According to GGA-PBEsol, a (001)-oriented surface of Ta₁₀W intermetallic in C2/m, No. 12 (18.5 Å film) has a work function φ of 3.98 eV.
According to EAM (force field), FeNi₂ intermetallic in P-62m, No. 189 has a minimum optical phonon frequency ω_min at the Γ point (imaginary modes negative) of -99.31 cm-1.
At the SevenNet-l3i5 (machine-learned potential) level, PdNi2Si4 in R-3m shows a minimum optical phonon frequency ω_min at the Γ point (imaginary modes negative) of 48.48 cm-1.
According to r²SCAN, the (100) surface of Hf5CN4 in C2/m (18.5 Å film) has a surface energy γ of 2.60 J/m².
According to r2SCAN+SOC, a neutral He interstitial in Sr3Si5 in P31m (24-atom cell, from the pure elements) (remark: doubtful: it includes the strain energy of another functional's geometry) has a ΔEf of 0.39 eV.
At the HSE level, gallium on the cadmium site (site 1 of 5) in Cd₅HgS₃Se₃ in Cm, No. 8 (1 in 15) shows a substitution energy of 0.82 eV.
At the MACE-MPA-0 (machine-learned potential) level, the (001) clinopyroxene CaFeGe₂O₆ surface (5.2 Å film) shows a surface energy γ of 0.79 J/m².
According to r²SCAN, Ga substituting for Al (site 3 of 4) in CaY3Al8 in R3m (1 in 32) has an electronic density of states near the Fermi level (within about 0.4 eV) of 0.495 states/eV per atom.